compound, symmetry, theory, incompressibility [GPa]
CoSc2TiO6, R3, r²SCAN+U, 180
Mg2ZnIrO6, "R3, rhombohedral", r²SCAN, 147
ZrTi4Ir, C2/m, r²SCAN, 135
Ni9InAl2, "P4/mmm, tetragonal", r²SCAN, 191
Pd4Se, "P-421c, tetragonal", r²SCAN, 149
Sc5SbSe5, "C2/m, monoclinic", r²SCAN, 69
WIr2Pt4, C2/m, r²SCAN, 306
Ni4AgIn, F-43m, r²SCAN, 161
Sn(SO4)2·2H2O, "P21/c, monoclinic", r²SCAN+rVV10, 32
Sr2DyMoO6, "P21/c, monoclinic", r²SCAN+U, 146
NbWIr2, "P4/mmm, tetragonal", r²SCAN, 316
PtCuAuZn, "Pmmm, orthorhombic", r²SCAN, 179
Mn2Al13, "P-1, triclinic", r²SCAN, 86
SrCa3S4, "Cmmm, orthorhombic", r²SCAN, 59
La21Fe8C12Bi7, "Fm-3m, cubic", r²SCAN, 61
SrRhZn3, "P4/nmm, tetragonal", r²SCAN, 62